GGA-PBE predicts that GeTi₂O₆ (C222) (using the GeHf₂O₆ cell parameters) has a direction-averaged hole mass mh (harmonic mean) of 2.586 mₑ.
PBEsol+D3(BJ)+SOC predicts that ordered AlP₀.₅As₀.₅ (P4̄m2) (using the Ga₂PAs cell parameters) has a direction-averaged hole mass mh (harmonic mean) of 0.306 mₑ.